DFT results

| crystal | symmetry | system | method | remark | result |
|---|---|---|---|---|---|
| reaction Al(CH3CH(CH2)CH3)2(hfac)* → Al(CH3CH(CH2)CH3)(hfac)* + CH3CH(CH2)CH3* on Al/Cu-terminated η2-CuAl(001) (axes b < c < a) | - | hfac: hexafluoroacetylacetonate | harmonic transition-state theory on RPBE//rev-vdW-DF2 | an earlier saddle may be higher | log10 of the forward rate constant in s⁻¹ (200 °C) 10.2; log10 of the forward rate constant in s⁻¹ (300 °C) 10.6; log10 of the forward rate constant in s⁻¹ (400 °C) 10.9; log10 of the backward rate constant in s⁻¹ (300 °C, per site at unit coverages) 2.0; log10 of the reaction probability per collision from the gas (300 °C) -5.1 |
| C | Fd-3m | Al on C's site next to Mg on C's site, charge +1, spin 1, about C3v symmetry, nucleus: C with 4 C at 1.53 to 1.55 Å, 2.38 Å from the atom with the most spin, mean of 3 alike | HSE | - | isotropic ¹³C hyperfine coupling a 11.2 MHz; axial ¹³C hyperfine coupling b (A∥ = a + 2b) 2.20 MHz; net spin on the atom (in its Voronoi cell) 0.031 electrons; net s spin on the atom (in its PAW sphere) 0.004 electrons; net p spin on the atom (in its PAW sphere) 0.021 electrons |